First-principles data

| Formula | Space group | System | Theory | Remark | Result |
|---|---|---|---|---|---|
| iron arsenic sulfide | P21/c, no. 14 | at 1.5 GPa | DFT (PBEsol) | without LO-TO splitting | highest zone-center phonon frequency 477 cm⁻¹ |
| BaLaCu2Bi2 | P-3m1, no. 164 | - | WC | doubtful: it includes the strain energy of another functional's geometry | formation energy -0.59 eV per atom |
| Zr2RuRh | Fm-3m, no. 225 | - | DFT (PBEsol) | without LO-TO splitting | highest zone-center phonon frequency 207 cm⁻¹ |
| K6OPo2 | P-3m1 | - | DFT (PBEsol) | without LO-TO splitting | highest zone-center phonon frequency 279 cm⁻¹ |